ringwoodite (Mg$_2$SiO$_4$), point defect V$_{O}$[0], supercell size: 56 atoms; PBE; largest shift of a host atom: 0.082 Å
Nb$_5$Te$_4$ (I4/m), point defect C$_{i}$[0], supercell size: 27 atoms; PBEsol; largest shift of a host atom: 0.996 Å
Ba$_2$ZrSnO$_6$ (I4/m), point defect Ba$_{i}$[0], supercell size: 30 atoms; PBE; largest shift of a host atom: 0.641 Å
Sn$_4$S$_7$Se (R3m), point defect S$_{i}$[0], supercell size: 24 atoms; PBE; largest shift of a host atom: 1.176 Å